Calculated properties

| crystal | space group | case | theory | remark | E_f [eV] |
|---|---|---|---|---|---|
| Ge5Si4C | #8 | V_Si^0 (site 3 of 4), 30-atom supercell, referenced to the pure elements | PET-OMAD-S (machine-learned potential) | - | 0.91 |
| Au5Ag | #123 | V_Ag^0, 24-atom cell, Ag-rich growth conditions | MS-B86bl | doubtful: it includes the strain energy of another functional's geometry | 1.02 |
| TaNbC2 | #157 | V_Ta^0 (3-fold site), 36-atom supercell, referenced to the pure elements | r²SCAN+SOC | doubtful: it includes the strain energy of another functional's geometry | 2.68 |
| Sr2NiCuAs2 | P-6m2 | neutral Cu-on-As antisite (next to 3 Ni), 24-atom cell, from the pure elements | PET-MAD-S 1.6 (machine-learned potential) | - | 3.00 |